First-principles data

Task: estimate the transition-state theory on optB88-vdW//r2SCAN+rVV10 result for dimethylbis(methylcyclopentadienyl)hafnium adsorbed on pristine Ru(0001) (1.57 nm² periodic slab, gas held at 10 Pa) (remark: not checked against measurements; the adsorbed molecule has a nearly broken bond).
Answer: log10(equilibrium coverage) of the molecularly adsorbed species at 250 °C, as a fraction of sites and with reactions neglected 0.0

Task: estimate the transition-state theory on optB88-vdW//r2SCAN+rVV10 result for the reaction Ru(tmm)(CO)3 → Ru(tmm)(CO)2* + CO* (Ru(tmm)(CO)3 = tricarbonyl(trimethylenemethane)ruthenium) at a full inhibitor layer of phenol (bound by phenol → C6H5O* + ½ H2; 5.6 per nm²) on bare TiN(100) surface (1.78 nm² periodic slab, gas held at 10 Pa) (remark: not checked against measurements; a surface atom is drawn up, over an unknown barrier; from a constrained structure, not a true saddle; with estimated vibrations).
Answer: Arrhenius activation energy for reaction from the adsorbed state (250 °C) 5.99 eV, base-10 logarithm of the unimolecular rate constant from the adsorbed state in s⁻¹ at 250 °C -46.4 and log10 of the reaction probability per surface collision at 250 °C -59.9